Simulation summary

[PBE0-D3(BJ)] gas-phase reaction BMe2(OSiH3) → BMe2 + OSiH3: interatomic distance from boron to the oxygen atom of the leaving ligand in the reactant = 1.368 Å, Σ(Wiberg-Mayer bond orders) to the leaving ligand = 1.16, reciprocal of the compliance constant of the bond that breaks = 584 N/m, q_Bader(leaving ligand) in the reactant = -0.80 e, electronic dissociation energy to frozen fragments = 626 kJ mol⁻¹